First-principles data

Sr2PbS3 (P-3m1) by DFT (PBEsol) -> Debye temperature from elastic constants 284.0 K
MoAs (P-6m2) by DFT (PBEsol) -> Debye temperature from elastic constants 474.2 K
RbLiMgS2 (I-4m2) by DFT (PBEsol) -> Debye temperature from elastic constants 283.6 K
SrCaPt2Ge6 (Amm2) by DFT (r2SCAN) -> Debye temperature from elastic constants 251.9 K